Calculated properties

1. monoclinic MnMgTe4 (space group P2_1/c, monoclinic): r²SCAN+DMFT at 600 K with a fixed double counting average long-lived magnetic moment of the Mn atoms from DMFT 4.48 μB